Calculated properties

## Si(100)-(2×1), with one H on each dimer atom, etch step (*Si)SiF3 + HF(g) → *SiH + SiF4(g) (HF breaking the last Si-Si back bond; once the site has reacted with 2 HF), 1.18 nm² cell
r²SCAN+rVV10 results
d(Si–H) of the new bond in the product: 1.48 angstrom